Formula & Symmetry & System & Theory & Remark & Result \\
\hline
amorphous 5:1:3 indium-gallium-zinc oxide & - & In atom (bonded to 6 O at 2.10 to 2.34 Å), undefected host, quenched structure no. 4 & LAK on r²SCAN geometries & such values missed their lab check, which had only other elements; a learned potential made the glass & C_Q(¹¹⁵In) -155 MHz \\
isolated Rb⁰–Te⁰ atom pair & - & lowest electronic state found, head-on collision, vs. center-of-mass energy & scalar-relativistic Hartree-Fock & not checked against measurements & closest-approach distance at 1 eV 2.443 Å; closest-approach distance at 3 eV 2.266 Å; closest-approach distance at 10 eV 1.944 Å; closest-approach distance at 30 eV 1.598 Å; closest-approach distance at 100 eV 1.250 Å; closest-approach distance at 300 eV 0.955 Å \\
zinc-blende GaP & F-43m & N substitutional on P (N$_{P}$), most favourable atomic arrangement for each defect charge & r2SCAN meta-GGA & not checked against measurements & isotropic elastic dipole in charge state 0 (positive for lattice expansion) -11.9 eV \\
gas-phase reaction Ti(N(CH3)2)2Cl2 → TiH(N(CH3)2)Cl2 + CH3NCH2 & - & - & optB88-vdW//PBE0-D3(BJ) & not checked against measurements & enthalpy of reaction at 298 K 217.6 kJ mol⁻¹ \\
gaseous SeOCl⁻ & - & triplet, anion of: chlorooxoselenium & PBE0-D3(BJ)//ωB97X-D3(BJ) & a ground state's spin is unsure & E(singlet) − E(triplet) 0.07 eV \\
beta-Ga$_{2}$O$_{3}$ & - & C substitutional on O (C$_{O}$), most favourable atomic arrangement for each defect charge & HSE06 hybrid DFT & not checked against measurements & (0/-) thermodynamic transition level above the valence band edge 3.70 eV; rate of change with pressure of E$_{T}$ − E$_{V}$ for the (0/-1) level 2 meV/GPa; pressure derivative of the (0/-1) level depth below the conduction-band minimum 44 meV/GPa \\
one W atom on free-standing monolayer 1H-WS2 with one W vacancy & - & as-landed position, N$_{sheet}$ = 80 with PBC & HSE06+rVV10 on r²SCAN+rVV10 geometries & - & HOMO energy relative to the vacuum level on the atom's side -6.19 eV; lowest unoccupied eigenvalue aligned to the electrostatic vacuum potential on the atom's side -3.83 eV \\
HfPtAl & P-62m & r2SCAN structure & r²SCAN + Boltzmann transport with a constant mean free path & this method missed its lab check; so anisotropic that a polycrystal's value can lie far from the mean & apparent carrier concentration from the magnitude of the mean Hall coefficient at 295 K 1.28 ×10²² cm⁻³; Hall mobility at 295 K normalized to a 1 nm mean free path 3.06 cm²/Vs \\
substitutional fluorine impurity (F_O) in amorphous In-Ga-Zn-O of composition In:Ga:Zn = 3:2:1 & - & in place of an O atom that had three In nearest neighbors at 2.08, 2.13 and 2.27 Å & HISS & a learned potential made the glass; not checked against measurements; one site in one model & (+/-) thermodynamic transition level below the conduction band edge -0.17 eV \\
the reaction HCHO* → HCO* + H* on Si-terminated hexagonal MoSi2(10-11) & - & - & optB88-vdW//rev-vdW-DF2 & the same calculation in rev-vdW-DF2 missed its lab check & energy barrier for the surface reaction from the adsorbed initial state 1.01 eV; apparent activation energy relative to the gas-phase reactant -0.89 eV \\
bixbyite In2O3 & Ia-3 & As on In's site, charge +2, on the In site with 6 O at 2.18 Å & r2SCAN meta-GGA & such values missed their lab check & mean initial-state O 1s binding energy shift of 6 atoms at 1.9 Å from the defect centre, relative to the pristine crystal 1.27 eV \\
a-InGaZnO$_{4}$ (cooling rate 3 K/ps) & - & O atom (bonded to 1 In and 3 Zn; 2.79 Å from the defect) at an O vacancy (charge +2; the missing O was bonded to 3 In; nearest metals In at 2.2 Å, In at 2.3 Å, In at 2.4 Å, Zn at 2.8 Å and Ga at 3.4 Å) & r2SCAN meta-GGA & not checked against measurements; a learned potential made the glass; includes a lasting rearrangement of the glass; without the cell's charged background, about 0.2 eV higher per unit of positive charge; with the core hole its sign may differ & initial-state ΔBE(O 1s) vs. the O mean in the defect-free film 0.20 eV; defect-induced initial-state shift in the O 1s binding energy of the same atom 0.53 eV \\
Si2N2O & Cmc21 & Ti on Si's site, charge -1, spin 1/2, about C1 symmetry, nucleus: Si with 1 O at 1.63 Å and 3 N at 1.67 to 1.74 Å, 3.02 Å from the atom with the most spin & DD-PBE0 on HSE06 geometries & - & atomic spin population (Voronoi partitioning) 0.003 electrons \\
Fe & Im-3m & (110) cleavage through a layer of substitutional Cu on Fe sites, Cu coverage 4.55 atoms nm⁻² or 1 per 4 primitive 1×1 cells, no net cell charge, cleavage through a 1.97 Å interlayer gap & RPBE on rescaled PBEsol geometries & the same calculation in PBEsol missed its lab check & segregation energy per Cu atom from the bulk to the relaxed fracture surface (negative for an embrittler) -0.67 eV; relative change in relaxed work of separation with respect to the pure crystal -10.4 % \\
wurtzite GaN with Er on 25% of the cation sites & - & stress-free, one quasi-random Ga36Er12N48 cell & r²SCAN+rVV10 & this method missed its lab check & in-plane optical dielectric constant (perpendicular to c) 5.85; high-frequency dielectric constant parallel to the c axis 5.94 \\
the reaction Mo(cyclo[C(CH2CH2)CHCHCHCH])* → Mo* + cyclo[C(CH2CH2)CHCHCHCH]* on Mo(110) & - & - & optB88-vdW//rev-vdW-DF2 & this method puts whole depositions too far uphill & reaction energy relative to isolated adsorbed species, without coadsorbate interactions -0.26 eV \\
amorphous In-Ga-Zn oxide (In:Ga:Zn = 1:1:4) & - & O atom (neighbours Ga at 1.82 Å (which has 4 O), Zn at 1.94 Å (4 O), Zn at 2.02 Å (4 O); 2.57 Å from the defect) at interstitial H (charge -1; as H on metal; nearest metals Zn at 1.6 Å, Zn at 1.8 Å, In at 2.9 Å, Zn at 3.0 Å and In at 3.3 Å) & HSE06 on r²SCAN geometries & such values missed their lab check; a learned potential made the glass; usually not the lowest form at this charge & ¹⁷O quadrupole coupling C_Q (eQV_zz/h) 4.86 MHz; electric field gradient asymmetry parameter 0.61 \\
gaseous SiEtCl3 & - & name: trichloro(ethyl)silane & ωB97M-V without VV10//ωB97X-D3(BJ) & - & permanent dipole moment (PDM) 2.07 D \\
monoclinic ZrO2 & P21/c & La on Zr's site next to interstitial H, charge 0, C1 symmetry, local vibrational mode: the 2nd highest of 2, a bend or wag of H across its bond to O & r2SCAN meta-GGA & the structure may be metastable in r2SCAN & Δω$_{harm}$ (¹⁶O → ¹⁸O at an O site 0.98 Å from the defect H) -1.2 cm-1 \\
NH$_{2}$/NH-terminated amorphous Si$_{3}$N$_{4}$ (4.3 NH$_{2}$/nm², 4.3 NH/nm²) & - & reaction [C4H10N]H* + HfCp(NMe2)3 → [C4H10N]Hf(C5H5)(NMe2)2* + HNMe2 (HfCp(NMe2)3 = (cyclopentadienyl)tris(dimethylamido)hafnium) at a full inhibitor layer of butylamine (bound by BuNH2 → C4H11N*; 1.7 per nm²), surface cell area 1.16 nm², p = 10 Pa & transition-state theory on r²SCAN+rVV10 & not checked against measurements; a product has no bond to the surface, and might desorb; an unconfirmed saddle; its edge-sharing tetrahedra may be unusually reactive; one patch of a glass that a learned potential made; other bonds change too; the slab has a lower form; with estimated vibrations & log10 k$_{r}$ (reverse reaction, k$_{r}$ in s⁻¹) at 250 °C 9.3 \\
gas-phase dissociation AlH(iBu) → Al(iBu) + H & - & - & r²SCAN-D4//ωB97X-D3(BJ) & not checked against measurements & bond dissociation energy at 0 K 2.29 eV \\
CHCC* → CH* + C2* on Si-terminated CoSi$_{2}$(111) with 16.1 preadsorbed Si atoms/nm² & - & periodic surface cell of 1.12 square nanometres & optB88-vdW//rev-vdW-DF2 & the same calculation in rev-vdW-DF2 missed its lab check on clean surfaces' barriers; the barrier may be too high, as the path starts above the reactants' lowest state; the surface itself rearranges & energy barrier for the surface reaction from the adsorbed initial state 2.54 eV; ΔE$_{a}$,app (covered − clean), with gas-phase reference states 1.85 eV \\
hydrogen-doped penta-PdSe$_{2}$ monolayer, hydrogen on the selenium site, free-standing & - & - & HSE06 hybrid DFT & such values missed their lab check & (+/0) thermodynamic transition level above the valence band edge 0.81 eV; (+/0) thermodynamic transition level below the conduction band edge 1.41 eV; Fermi-level position of the +1/0 charge-state transition, with the vacuum level as zero -5.17 eV; (0/-) thermodynamic transition level above the valence band edge 1.31 eV; (0/-) thermodynamic transition level below the conduction band edge 0.90 eV; Fermi-level position of the 0/-1 charge-state transition, with the vacuum level as zero -4.67 eV \\
the gas-phase dissociation SnMe(vinyl) → SnMe + C2H3 & - & - & PBE0-D3(BJ)//ωB97X-D3(BJ) & not checked against measurements & bond dissociation energy at 0 K 2.71 eV \\
monoclinic HfO2 & P21/c & interstitial Fe, charge +3, spin 3/2, about Ci symmetry, nucleus: Fe with 4 O at 1.81 to 1.85 Å and 2 Hf at 2.58 to 2.59 Å, part of the defect and with the most spin & DD-PBE0 on HSE06 geometries & transition-metal guests' couplings missed their lab check; the orbital term is left out, and may be large & isotropic ⁵⁷Fe hyperfine coupling constant A$_{iso}$ 1.56 MHz; anisotropic ⁵⁷Fe hyperfine coupling constant b (A∥ = a + 2b) -5.55 MHz \\
amorphous Ga-Zn oxide (Ga:Zn = 1:2) & - & Ga atom (bonded to 4 O at 1.83 to 1.89 Å), defect-free, quenched sample 1 & LAK on r²SCAN geometries & such values missed their lab check; a learned potential made the glass & ⁷¹Ga quadrupolar coupling constant C_Q 16.5 MHz \\
reaction RhO(MeCp)* → RhO* + (MeCp)* on Rh(211) & - & - & rev-vdW-DF2 & this method missed its lab check & energy barrier for the surface reaction from the adsorbed initial state 0.83 eV \\
wurtzite Al$_{0.67}$Sc$_{0.33}$N with C and O substituting for 2.08% and 2.08% of the anions, respectively & - & relaxed lattice parameters and positions (zero stress), one Al$_{32}$Sc$_{16}$CN$_{46}$O SQS, no configurational averaging & r²SCAN+rVV10 & - & longitudinal acoustic velocity along c (open circuit) 8.82 km s⁻¹ \\
GaSb & F-43m & Mn on Ga's site at the coherent twin boundary on (111), a rotation twin, charge -1 & r2SCAN meta-GGA & not checked against measurements & dopant segregation energy at the site closest to the fault plane, taken from the side of the polar fault with the lower dopant energy, negative values meaning segregation is favored -0.010 eV \\
CH2CH adsorbed on Ir(111) precovered with 3.9 C per nm² & - & 1.03 nm² cell & RPBE//rev-vdW-DF2 & the same calculation in rev-vdW-DF2 missed its lab check on clean surfaces; the search may have missed a lower arrangement of the layer & formation energy referenced to gas-phase CH$_{4}$ and H$_{2}$ 2.56 eV \\
the gas-phase dissociative ionization e⁻ + MoO2I → MoO2⁺ + I + 2 e⁻ & - & - & ωB97M-V//ωB97X-D3(BJ) & not checked against measurements & 0 K thermochemical threshold energy 11.69 eV \\
the gas-phase dissociative electron attachment e⁻ + CF3SO3H → SO2(OH)⁻ + CF3 & - & parent molecule: trifluoromethanesulfonic acid & CCSD(T)//ωB97X-D3(BJ) & not checked against measurements & 0 K thermochemical threshold energy -0.33 eV \\